CSi3 (space group R3m, no. 160), arsenic replacing silicon (next to 3 C), 1 out of 21 | PBE+D3 (remark: doubtful) | electronic density of states near the Fermi level (within about 0.4 eV) 0.143 states/eV per atom
SnSiGe2 (space group P3m1) | DFT-PBE | electronic density of states near the Fermi level (within about 0.4 eV) 0.115 states/eV per atom
Hf3ZrNb4N8 (space group P-6m2, no. 187) | r2SCAN+SOC | electronic density of states near the Fermi level (within about 0.4 eV) 0.356 states/eV per atom
Si2GeSn (space group P3m1, no. 156), magnesium replacing tin, 25% Mg-doped | DFT-PBEsol | electronic density of states near the Fermi level (within about 0.4 eV) 0.179 states/eV per atom
LaYPd5Zn5 (space group P3m1) | DFT-r2SCAN | electronic density of states near the Fermi level (within about 0.4 eV) 0.400 states/eV per atom
PbSi5 (space group P3m1, no. 156), gallium replacing lead, 1 out of 4 | DFT-r2SCAN | electronic density of states near the Fermi level (within about 0.4 eV) 0.088 states/eV per atom
Ti12AlIn3N4 (space group Im-3m) | DFT-PBE | electronic density of states near the Fermi level (within about 0.4 eV) 1.025 states/eV per atom | ΔH_mix relative to Ti3AlN (Pm-3m) and Ti3InN (Pm-3m) 1.457 meV atom⁻¹
Ti2GeSi3 (space group C2, no. 5), arsenic replacing silicon (next to 5 Si and 5 Ti), 16.7% As-doped | DFT-PBE | electronic density of states near the Fermi level (within about 0.4 eV) 0.331 states/eV per atom
NaAlTe2 (space group Amm2, no. 38), neutral aluminum on the sodium site, 36-atom supercell | PBE+D3(BJ) | electronic density of states near the Fermi level (within about 0.4 eV) 0.291 states/eV per atom
In2PSb (space group R3m, no. 160), magnesium replacing indium (next to 1 P and 3 Sb), 1 out of 14 | DFT-PBEsol | electronic density of states near the Fermi level (within about 0.4 eV) 0.133 states/eV per atom
theta-CuGa2 (space group P4/mmm), neutral Ga vacancy, 24-atom cell | DFT-r2SCAN | electronic density of states near the Fermi level (within about 0.4 eV) 0.295 states/eV per atom
AgCuCd (space group Imma, no. 74) | DFT-PBE | electronic density of states near the Fermi level (within about 0.4 eV) 0.333 states/eV per atom